First-principles data

1. rhombohedral MnZrO3 (R-3): HSE06 computed energy gap 4.35 eV
2. tetragonal TiSnSi2O8 (P-4m2), same cell size and shape as SnSi2GeO8: SCAN computed energy gap 4.48 eV